DFT results

Compound, Symmetry, Case, Functional, Remark, Result
reaction Al(CH3CH(CH2)CH3)3I* → Al(CH3CH(CH2)CH3)3* + I* on Al/Cu-terminated θ-CuAl2(101), -, -, harmonic transition-state theory on optB88-vdW//rev-vdW-DF2, the same calculation in rev-vdW-DF2 missed its lab check on barriers; no saddle was found on the path, "log10 of the forward rate constant in s⁻¹ (200 °C) 12.4; log10 of the forward rate constant in s⁻¹ (300 °C) 12.7; log10 of the forward rate constant in s⁻¹ (400 °C) 13.0; log10 of the backward rate constant in s⁻¹ (300 °C, per site at unit coverages) 9.9"
interstitial nitrogen just below the Si/Ti-terminated (210) surface of TiSi, -, "axes b < c < a, the most weakly bound atom of an adsorbed layer of 10.3 N atoms/nm² (10 per cell), with the others left on the surface, most stable site 2.15 to 4.3 Å deep", rev-vdW-DF2, "this method missed its lab check on pure metals; the layer reconstructs the surface, and other reconstructions may be lower; reference state: metastable, as a structure with one of the layer's atoms under the surface lies lower", energy relative to N on the surface 0.58 eV
reaction Rh(EtCp)(CO)2* → Rh(cyclo[C(CHCH3)CHCHCHCH])(CO)2* + H* on Rh(111) precovered with 1.3 (EtCp) per nm², -, simulation cell of 1.57 nm² in the surface plane, rev-vdW-DF2, this method missed its lab check on clean surfaces' barriers; the clean surface's value is doubtful, "energy of the transition state less that on the clean surface, both relative to the gas -0.02 eV"
polar o-ZrO2 co-doped on the cation sublattice with Si (3.12%) and Sn (3.12%), -, "no applied stress, one quasirandom Zr30SiSnO64 supercell, single-domain homogeneous reversal, Pbcm-mediated, O crossing from one side of the cation planes to the other", HSE06 on r2SCAN+rVV10 geometries, -, calculated band gap (at the transition state) 5.21 eV
bare (10-10) surface of AlN, -, "ordered monolayer of the carboxylic acid C8H8O2 (R-COOH → RCOO* + H*, R = benzyl, H* on a surface anion), 2-molecule cell, 4.32 molecules/nm²", optB88-vdW on rev-vdW-DF2 geometries, this kind of calculation missed its lab check; such changes were mostly too negative, "change in work function on coating (the step in the vacuum level, with no band bending) -0.78 eV"
breaking of the Si-O bond of Si(NH2)(OH)2-OSiH3 by a pair of HF in water (silicon oxynitride cluster model), -, "associative mechanism, 3 additional explicit waters, preformed etchant complex at 1 mol/L", B3LYP-D4/C-PCM, "this method missed its lab check; probably overstates the barrier, as another protonated group would leave first", Gibbs energy rise at 25 °C (between the two points that set ωB97M-V's barrier) 50.2 kJ/mol
wurtzite beryllia, -, "P_Be, charge state +1", GGA-PBEsol, "from a small supercell, whose images affect the defect strongly; rough, as an atom is too loosely held to be harmonic", on-site force constant of P (softest direction) 19.1 eV/Å²; on-site force constant of P (intermediate direction) 24.1 eV/Å²; on-site force constant of P (stiffest direction) 28.5 eV/Å²
amorphous In-Zn oxide (In:Zn = 2:1), -, "O atom (bonded to 2 In and 2 Zn; 2.60 Å from the defect) at an O vacancy with one H 2.7 Å away (charge -1; as H on metal; the missing O was bonded to 3 In and 1 Zn; the metals nearest to the vacant site are In at 1.5 Å, In at 2.1 Å, Zn at 2.2 Å, In at 2.4 Å and In at 3.7 Å)", r²SCAN, "such values missed their lab check; a learned potential made the glass; it may ionize in a larger cell; metals trap two of the electrons, and in HSE06 such forms are almost never as stable as charge +1", quadrupole coupling C_Q of ¹⁷O 1.74 MHz; field-gradient asymmetry η 0.85
the aqueous half-reaction [VOF(OH)(H2O)3] + H⁺ + e⁻ ⇌ [VF(OH)2(H2O)3], -, -, PBE0-D3(BJ)/SMD//B3LYP-D4 with no outer waters, the same calculation in ωB97M-V/SMD missed its lab check; the method's mean absolute error on like measurements is 0.38 V, standard reduction potential vs SHE 0.44 V
reaction Ti(N(CH3)2)2Cl2* → Ti(N(CH3)2)2Cl* + Cl* on Al-terminated Al3Ti(110) precovered with 8.6 C per nm², -, simulation cell of 1.4 nm² in the surface plane, r2SCAN+rVV10//rev-vdW-DF2, "the same calculation in rev-vdW-DF2 missed its lab check on clean surfaces' barriers; the layer has a lower arrangement that the search missed; the barrier may be too high, as the path starts above the reactants' lowest state; the surface itself rearranges; counts from the reactant's rearranged layer; may include a further rebuilding of the surface; the barrier may be too low, as DFT didn't follow the whole path", "energy of the transition state relative to the gas-phase reactant -3.59 eV; energy of the transition state less that on the clean surface, both relative to the gas -1.79 eV"
low-density amorphous structure of InGaZnO4 at 5.24 grams per cubic centimetre, -, interstitial H (charge -1; with two electrons trapped on metals), r²SCAN, not checked against measurements; a learned potential made the glass; with the core hole its sign may differ; some sites may ionize in a larger cell; some sites aren't minima in HSE06; most sites include a lasting rearrangement of the glass; most sites are probably less stable than at charge +1, "scatter (1σ) of the initial-state O 1s binding-energy shift (among 34 sites, each averaged over the O other than a hydroxyl's within 4 Å of the defect, relative to the same atoms without it) 0.11 eV"
"In-Ga-Zn oxide (amorphous, 2:3:1 metal atomic ratio)", -, "In atom (with a share of the trapped electrons; neighbours O at 2.17, 2.31 and 2.47 Å; nearest metal Ga at 2.87 Å; 1.45 Å from the defect) at an O vacancy with one H 2.0 Å away (charge -1; as H on metal; the missing O was bonded to 1 In and 2 Ga; the metals nearest to the vacant site are In at 1.5 Å, Ga at 2.0 Å, Ga at 2.6 Å, Zn at 3.3 Å and Ga at 3.4 Å)", r²SCAN, "not checked against measurements; a learned potential made the glass; it may ionize in a larger cell; metals trap two of the electrons, and in HSE06 such forms are almost never as stable as charge +1; without the cell's charged background, about 0.2 eV higher per unit of positive charge; with the core hole its sign may differ", initial-state In 1s binding-energy shift (relative to its element's mean in the defect-free film) 0.04 eV; initial-state In 1s binding-energy shift (relative to the same atom without the defect) 0.01 eV
gas-phase oxidative addition Mo(EtCp)2 + NH3 → MoH(EtCp)2(NH2), -, -, r2SCAN-D4//ωB97X-D3(BJ), the same calculation in ωB97M-V missed its lab check on activation energies, "activation enthalpy at 298 K (from separated reactants, triplet path) 132.5 kJ/mol"
"In-Ga-Zn oxide (amorphous, 5:1:6 metal atomic ratio)", -, "Zn atom (bonded to 4 O at 1.97 to 2.03 Å), quenched sample no. 6, free of defects", HSE06 on r2SCAN geometries, such values missed their lab check; a learned potential made the glass, quadrupole coupling C_Q of ⁶⁷Zn -8.6 MHz
(101) surface of α-cristobalite SiO2 with 4.9 Q³ silanols/nm², -, "band of the bend of OH bonded to Si (mixed with the Si-O stretch of OH bonded to Si; the lower in wavenumber of 2 such; one mode per cell) at the reacting site before the step O-SiMe3* + AlMe2(OiPr) → O-AlMe(OiPr)* + SiMe4 (earlier: SiMe3(NMe2) binds at O-H and loses NMe2 as HNMe2), lateral cell size 1.6 nm²", r2SCAN+rVV10, such values missed their lab check in r2SCAN+rVV10, harmonic wavenumber 889 cm-1
amorphous As2Se3, -, "reaction As-Se + HCl → As-Cl + H-Se of one molecule with one As-Se bond, at one 2.42 Å bond picked as typical, with the attacked As bonded to 3 Se, and the leaving Se to 2 As at an angle of 100° to the bond", r2SCAN+rVV10, "barely checked against measurements; a learned potential made the glass; probably about 0.2 eV too low, to judge by coupled cluster on molecules; a higher saddle may lie on the way", transition-state energy (relative to the free gas and the empty glass) 1.19 eV; activation barrier (from the molecule's lowest state beside the bond) 0.40 eV
Ru(0001) surface with a monolayer of hydrogen adsorbed at fcc hollow sites, -, "N atom (in C8H22N2Si; bonded to H, C and Si) of reacted SiH2(NHtBu)2 (turned into C8H23N2Si (with H from the slab, on Ru)), θ = 0.63 nm⁻²", r2SCAN+rVV10, other products may be lower, bond length N-H 1.02 Å; bond length N-C 1.48 Å; bond length N-Si 1.72 Å; height above the adsorbate-free surface's top heavy atom 3.5 Å
reaction Pt(CH3)3(Cp)* → Pt(CH3)2(Cp)* + CH3* on Pt(111), -, -, harmonic transition-state theory on r2SCAN+rVV10//rev-vdW-DF2, the same calculation in rev-vdW-DF2 missed its lab check on barriers, log10 of the forward rate constant in s⁻¹ (200 °C) 1.4; log10 of the forward rate constant in s⁻¹ (300 °C) 3.8; log10 of the forward rate constant in s⁻¹ (400 °C) 5.5; log10 of the reaction probability per collision from the gas (300 °C) -0.3
zircon-type hafnium orthosilicate, -, "Al_Si-H_i, charge +1, spin 1/2, about C1 symmetry, nucleus: O with 1 Si at 1.64 Å and 2 Hf at 2.17 to 2.31 Å, 2.77 Å from the atom with the most spin", r2SCAN on HSE06 geometries, -, quadrupole coupling eQVzz/h of ¹⁷O -2.18 MHz; net spin on the atom (in its Voronoi cell) 0.033 electrons
amorphous ternary oxide containing gallium and zinc in a mole ratio of 2 to 1, -, "Zn atom (bonded to 4 O; 2.93 Å from the defect) at interstitial H (charge +1; as a hydroxyl; nearest metals Ga at 2.5 Å, Ga at 2.6 Å, Ga at 2.7 Å, Zn at 2.9 Å and Ga at 2.9 Å)", LAK on r2SCAN geometries, such values missed their lab check; a learned potential made the glass; includes a lasting rearrangement of the glass, quadrupole coupling C_Q of ⁶⁷Zn -27.8 MHz
tellurium-I, -, Ag_i, DD-RSH-CAM + a hydrogenic model with r2SCAN's band mass, "an unsure finite-size correction; a lower state may be missing; spin-orbit coupling matters here, and is left out; less sure for a partly filled d or f shell; this method missed its lab check", transition level above valence band (+1/0) 0.41 eV; transition level below conduction band (+1/0) 0.00 eV
amorphous In-Ga oxide (In:Ga = 3:1), -, "O atom (bonded to 3 In and 1 Ga; 2.88 Å from the defect) at an O vacancy (charge +2; the missing O was bonded to 4 In; nearest metals In at 2.5 Å, In at 2.6 Å, In at 2.7 Å, In at 2.8 Å and Ga at 2.9 Å)", HSE06 on r2SCAN geometries, "such values missed their lab check; a learned potential made the glass; the sign means little, as η is near 1", quadrupole coupling C_Q of ¹⁷O -3.11 MHz
"wz-Al0.67Sc0.33N:Zn,Si with 2.08% Zn and 2.08% Si as percentages of all cation sites", -, "stress-free, one Al30Sc16SiZnN48 SQS, homogeneous ferroelectric reversal along the path through the layered-hexagonal nonpolar reference", r2SCAN+rVV10, -, volume per cation site (at the transition state) 21.99 Å³; c/a ratio (at the transition state) 1.291; calculated band gap (at the transition state) 2.16 eV
ordered Mg0.125Zn0.875Se, F-43m, "Pd_Zn, ordered compound, not a random alloy, Wyckoff site 4b, 4 × Se at d_avg = 2.47 Å", HSE, -, "distance from the Pd atom to its nearest neighbour, Se (charge +1) 2.49 Å; displacement of the Pd atom from the lattice site (charge +1) 0.04 Å; distance from the Pd atom to its nearest neighbour, Se (charge 0) 2.50 Å; displacement of the Pd atom from the lattice site (charge 0) 0.09 Å; distance from the Pd atom to its nearest neighbour, Se (charge -1) 2.49 Å; displacement of the Pd atom from the lattice site (charge -1) 0.03 Å"
amorphous In-Ga-Zn oxide (In:Ga:Zn = 3:1:1), -, "O atom (neighbours Ga at 1.86 Å (which has 4 O), In at 2.06 Å (4 O), In at 2.18 Å (6 O)), defect-free, quenched sample 5, 1 eV broadening, energy scale calibrated to ZnO's measured peak", LAK with a full core hole on r2SCAN geometries, such values missed their lab check; a learned potential made the glass, onset of the O K-edge absorption (where the cross-section reaches 0.25 Mb) 531.61 eV; centroid of the O K-edge absorption (over 528 to 548 eV) 538.16 eV; peak energy of the O K-edge absorption (1st of 3 peaks) 535.1 eV; peak energy of the O K-edge absorption (2nd of 3 peaks) 537.2 eV; peak energy of the O K-edge absorption (3rd of 3 peaks) 539.9 eV
"SiH2I2* → SiHI2* + H* on a RuSi(110) slab (CsCl type, Ru/Si-terminated) with a preadsorbed I coverage of 5.1 nm⁻²", -, simulation cell of 0.97 nm² in the surface plane, harmonic transition-state theory on rev-vdW-DF2, this method missed its lab check on clean surfaces' barriers, "log10 of the forward rate constant in s⁻¹ (200 °C) 7.6; log10 of the forward rate constant in s⁻¹ (300 °C) 8.5; log10 of the forward rate constant in s⁻¹ (400 °C) 9.2; log10 of the reaction probability per collision from the gas (300 °C, if the layer doesn't block it) -4.6"
HfZrO4, Pc, "Y on Zr's site, polar orthorhombic phase, Hf and Zr in alternate (001) planes, charge 0, spin 1/2, about C1 symmetry, nucleus: O with 2 Hf at 2.08 to 2.12 Å and 1 Zr at 2.21 Å, 2.71 Å from the atom with the most spin", PBEsol on HSE06 geometries, "a lower, rearranged state exists", isotropic ¹⁷O hyperfine coupling a -5.69 MHz; axial ¹⁷O hyperfine coupling b (A∥ = a + 2b) -13.1 MHz; quadrupole coupling eQVzz/h of ¹⁷O 0.82 MHz; net spin on the atom (in its Voronoi cell) 0.084 electrons
amorphous ternary oxide containing indium and gallium in a mole ratio of 1 to 1, -, "In atom (neighbours O at 2.11, 2.15, 2.17, 2.28 and 2.31 Å; H at 1.77 Å; nearest metal Ga at 3.04 Å; 1.77 Å from the defect) at interstitial H (charge -1; as H on metal; nearest metals In at 1.8 Å, In at 2.1 Å, Ga at 2.7 Å, In at 3.2 Å and Ga at 3.4 Å)", LAK on r2SCAN geometries, "such values missed their lab check, which had only other elements; a learned potential made the glass; usually not the lowest form at this charge; includes a lasting rearrangement of the glass; the sign means little, as η is near 1", quadrupole coupling C_Q of ¹¹⁵In 259 MHz; field-gradient asymmetry η 0.93
baddeleyite-type hafnium dioxide, -, "Mg_Hf-W_Hf, charge -2, spin 1, about C1 symmetry, nucleus: W with 7 O at 1.96 to 2.22 Å, part of the defect and with the most spin", DD-PBE0 on HSE06 geometries, -, net spin on the atom (in its Voronoi cell) 1.489 electrons
"initially bare Si0.5Ge0.5(100), with buckled dimers (p(2×2)), after adsorbing 3.3 Cl per nm²", -, 1.23 nm² cell, r2SCAN+rVV10, one random arrangement of the alloy, "mean Bader charge before the modification (surface Si bonded to 1 Cl of the added atoms) 0.03 e; mean Bader charge after the modification (surface Si bonded to 1 Cl of the added atoms) 0.82 e; mean length of the intact back bonds to Ge, Si before the modification (surface Si bonded to 1 Cl of the added atoms) 2.382 Å; mean length of the intact back bonds to Ge, Si after the modification (surface Si bonded to 1 Cl of the added atoms) 2.423 Å"
third saddle point along the neutral hydrolysis path of the Si-Ge bond of SiF3-Ge(SiH3)3 (cluster model for SiGe) in water, -, "3 further explicit waters, in pure water, associative path; at this point: H transfer", B3LYP-D4/C-PCM, -, Si-Ge distance (bond to the leaving group) 4.891 Å; magnitude of the imaginary frequency 765 cm-1
bare hexagonal La2O3(0001), -, "surface O atom (bonded to 4 La; 0.7 Å below the adsorbate-free surface's top heavy atom) beside intact adsorbed aniline, coverage 0.83 per nm²", r2SCAN ΔSCF on r2SCAN+rVV10 geometries, "its lab check passed, but had no case like this; a little less sure, as it converged slowly", "core-level O 1s binding energy (from the vacuum level of the adsorbate-free surface, calibrated to one measured line) 532.97 eV"